Compound, Space group, Theory, Result, expt.
Li2CuNbS4, "P31, No. 144", DFT-r2SCAN, mass per unit volume 2.50 g cm⁻³; decomposition energy (negative if stable) 36 meV atom⁻¹; cohesive energy 4.27 eV per atom, -
IrHg4, "Im-3m, No. 229", isotropic Eliashberg theory in r2SCAN, T_c obtained from the isotropic Eliashberg equations with the r²SCAN functional 0.7 K, -
BaSc2F8, "Amm2, No. 38", DFT-HSE06, theoretical E_gap 8.5 eV, -
TiTcSi4, "Cmmm, No. 65", DFT-r2SCAN, net spin moment 0.0 Bohr magnetons per atom, -
CaBe2Ge2, "P4/nmm, No. 129", DFT-r2SCAN, mass per unit volume 4.26 g cm⁻³; decomposition energy (negative if stable) 28 meV atom⁻¹; cohesive energy 3.80 eV per atom; Fermi-level density of states 0.14 per eV per atom, "density = 4.21 g/cm³ (CaBe2Ge2 type, X-ray diffraction)"
Li2CoCrO4, "P2/m, No. 10", r2SCAN+U, formation energy from the elements -2.0 eV per atom, -
Ba2CdZn, "Fm-3m, No. 225", DFT-PBEsol, line resistivity at 8 nm linewidth and 300 K (square cross-section) 35.9 μΩ-cm, -
NaTlTe, P4/nmm, "r2SCAN+rVV10, at 300 K with vibrations", r2SCAN volume at 300 K including vibrational effects 32.62 Å3/atom, -